Calculated properties

compound & space group & method & calculated energy band gap [eV] \\
\hline
Al$_4$Sr$_6$AsP$_7$ & No. 1 & HISS & 2.3 \\
AgTlSe & No. 129 & r²SCAN & 0.6 \\
Sc$_2$CuPd & No. 225 & AM05 & 0.0 \\
Zr2WSi6 & C222 & SCAN+rVV10 & 0.0 \\